Computed values

## (110) rock-salt SrTe surface [Fm3̄m], 7.0 Å thick
GGA-PBEsol results
mean distance to the nearest neighbour: 3.254 Å
distance between the film's outermost nuclei: 4.733 Å
shortest distance between two atoms: 3.201 Å

## SrCd2Sb2, (11-20) film, about 9 Å thick, with As for the outermost Sb
GGA-PBEsol results
mean distance to the nearest neighbour: 2.818 Å
height between the outermost atoms: 7.045 Å
distance from a replaced site to the nearest atom of the rest of the film: 2.682 Å

## (112̄0) hexagonal CdS surface [P6₃/mmc], 11.5 Å thick
GGA-PBEsol results
mean distance to the nearest neighbour: 2.609 Å
distance between the film's outermost nuclei: 10.83 Å
shortest distance between two atoms: 2.606 Å

## α-quartz SiO2 [P3221], (0001) surface, 10.9 Å film
GGA-PBEsol results
mean distance to the nearest neighbour: 1.599 Å
distance between the film's outermost nuclei: 10.01 Å
shortest distance between two atoms: 1.524 Å

## (110) zinc-blende AlSb surface, 6.5 Å thick
GGA-PBEsol results
mean distance to the nearest neighbour: 2.669 Å
distance between the film's outermost nuclei: 4.897 Å
shortest distance between two atoms: 2.662 Å

## Ag₃Sn, (100) slab, roughly 7 Å in thickness, outermost Ag sites occupied by Ni
GGA-PBEsol results
mean distance to the nearest neighbour: 2.598 Å
height between the outermost atoms: 4.635 Å
distance from a replaced site to the nearest atom of the rest of the film: 2.492 Å

## (001) monoclinic NiWO₄ surface [P2/c], 9.9 Å thick
GGA-PBE results
mean distance to the nearest neighbour: 1.849 Å
distance between the film's outermost nuclei: 10.07 Å
shortest distance between two atoms: 1.719 Å

## (110) CsCl-type CoFe surface, 8.0 Å thick
GGA-PBE results
mean distance to the nearest neighbour: 2.425 Å
distance between the film's outermost nuclei: 6.098 Å
shortest distance between two atoms: 2.380 Å

## (010) monoclinic IrPd₃ surface [P2₁/m], 7.7 Å thick
GGA-PBEsol results
mean distance to the nearest neighbour: 2.616 Å
distance between the film's outermost nuclei: 5.837 Å
shortest distance between two atoms: 2.526 Å

## (010) monoclinic Sb₄S₃Te₃ surface [C2/m], 4.1 Å thick
LDA results
mean distance to the nearest neighbour: 2.541 Å
distance between the film's outermost nuclei: 2.805 Å
shortest distance between two atoms: 2.416 Å

## (112̄0) rhombohedral ScAlO₃ surface [R3̄], 7.5 Å thick
r²SCAN results
mean distance to the nearest neighbour: 1.883 Å
distance between the film's outermost nuclei: 6.792 Å
shortest distance between two atoms: 1.778 Å

## tetragonal PbSn₃O₄ [P4mm], two-dimensional crystal, N = 2 layers
PBE+D3(BJ) results
mean distance to the nearest neighbour: 2.243 Å
height between the outermost atoms: 7.388 Å
mean spacing of the layers: 4.933 Å

## (111) cubic BaF₂ surface [Fm3̄m], 7.2 Å thick
GGA-PBE results
mean distance to the nearest neighbour: 2.656 Å
distance between the film's outermost nuclei: 5.217 Å
shortest distance between two atoms: 2.639 Å

## monoclinic In₂SeS [Cm], two-dimensional crystal, 1L
PBE+D3(BJ) results
mean distance to the nearest neighbour: 2.573 Å
height between the outermost atoms: 5.506 Å
lattice constant a: 3.938 Å
lattice constant b: 20.43 Å

## (010) monoclinic Mn₃As₂ surface [C2/m], 6.9 Å thick
GGA-PBEsol results
mean distance to the nearest neighbour: 2.388 Å
distance between the film's outermost nuclei: 5.625 Å
shortest distance between two atoms: 2.355 Å

## Ge₃S₅Se, two-dimensional crystal
GGA-PBE results
mean distance to the nearest neighbour: 2.439 Å
height between the outermost atoms: 2.936 Å
lattice constant a: 6.020 Å
mean distance from Ge to its 6 nearest neighbours: 2.456 Å

## monoclinic SnSSe [C2/m], two-dimensional crystal, 1L
PBE+D3(BJ) results
mean distance to the nearest neighbour: 2.635 Å
height between the outermost atoms: 3.263 Å
lattice constant a: 3.748 Å
lattice constant b: 6.475 Å

## KTiS2 [R-3m], (11-20) surface, 5.5 Å film
GGA-PBE results
mean distance to the nearest neighbour: 2.575 Å
distance between the film's outermost nuclei: 4.741 Å
shortest distance between two atoms: 2.336 Å

## Ga2NAs [Pmn21], (100) surface, 3.6 Å film
r²SCAN results
mean distance to the nearest neighbour: 1.993 Å
distance between the film's outermost nuclei: 2.952 Å
shortest distance between two atoms: 1.852 Å

## BaSrPt2Sb6 [Amm2], (110) surface, 10.6 Å film
GGA-PBE results
mean distance to the nearest neighbour: 2.846 Å
distance between the film's outermost nuclei: 8.548 Å
shortest distance between two atoms: 2.614 Å

## ZnSiO3 [C2/m], (001) surface, 11.0 Å film
GGA-PBEsol results
mean distance to the nearest neighbour: 1.770 Å
distance between the film's outermost nuclei: 9.736 Å
shortest distance between two atoms: 1.681 Å

## orthorhombic W₂S₃Te [Pmn2₁], two-dimensional crystal, N = 2 layers
PBE+D3(BJ) results
mean distance to the nearest neighbour: 2.459 Å
height between the outermost atoms: 9.960 Å
mean spacing of the layers: 6.433 Å

## (001) B20 CoSi surface, 11.0 Å thick
GGA-PBEsol results
mean distance to the nearest neighbour: 2.291 Å
distance between the film's outermost nuclei: 9.476 Å
shortest distance between two atoms: 2.266 Å

## Na4IrO4 [I4/m], (001) surface, 9.5 Å film
GGA-PBE results
mean distance to the nearest neighbour: 2.098 Å
distance between the film's outermost nuclei: 7.126 Å
shortest distance between two atoms: 1.938 Å